- the reaction CCHC* → CHC* + C* on Ru(0001): optB88-vdW//rev-vdW-DF2 (remark: the same calculation in rev-vdW-DF2 missed its lab check) reaction barrier measured from the adsorbed reactant 0.95 eV
- Rh–C2H4 bond cleavage in adsorbed Rh(C2H4), giving Rh* + C2H4*, on Rh(211): r2SCAN+rVV10//rev-vdW-DF2 (remark: the same calculation in rev-vdW-DF2 missed its lab check; the saddle is mainly another motion than the bond's breaking; the slab's lower magnetic state isn't used) reaction barrier measured from the adsorbed reactant 0.49 eV
- the reaction cyclo[CH(CH3)CH2CH2CH2CH2]* → cyclo[C(CH3)CH2CH2CH2CH2]* + H* on Ir(111): optB88-vdW//rev-vdW-DF2 (remark: the same calculation in rev-vdW-DF2 missed its lab check) reaction barrier measured from the adsorbed reactant 0.90 eV, transition-state level on the energy profile, with the gas-phase reactant as zero 0.03 eV
- H-transfer step from adsorbed CH2NH to the Mo(111) surface, CH2NH* → CHNH* + H*: RPBE//rev-vdW-DF2 reaction barrier measured from the adsorbed reactant 0.60 eV, transition-state level on the energy profile, with the gas-phase reactant as zero -1.00 eV